Calculated properties

r2SCAN run on TiWC (P31m) finished: electrical resistivity at 300 K = 61.1 uOhm cm
LDA run on HfTaGe (Ima2) finished: electronic density of states near the Fermi level (within about 0.2 eV) = 0.508 states/eV per atom
PBEsol run on Ni2ZrGe2 (I4/mmm) finished: electrical resistivity at 300 K = 18.0 uOhm cm
PBEsol run on Ti2PtNiAl2 (P-6m2) finished: elastic modulus C33 = 205.9 GPa, elastic modulus C44 = 28.21 GPa, Drude plasma energy ħω_p averaged over directions = 4.606 eV, ħω_p,ab = 2.973 eV, Drude plasma energy ħω_p along the c axis = 6.780 eV, direction-averaged ρλ = 9.605 10⁻¹⁶ Ω m²